First-principles data

We ran a mean-field microkinetic model on rev-vdW-DF2 (worse than guessing on published processes) on Mo(110) surface under thermal ALD of Mo with Mo(C6H6)2 and 1,3-cyclohexadiene supplied in turn (doses: 10 Pa for 2 s then 100 Pa for 10 s, with 5 s purges, chd: 1,3-cyclohexadiene) (remark: this model missed its lab check; the model has no sink for the precursor's carbon, so any that stays limits growth; no growth of Mo, with solid C favoured; that may be false, as this functional puts deposition too far uphill) and found that its net number of Mo atoms deposited per unit area per cycle at 300 °C is 0.00 atoms/nm².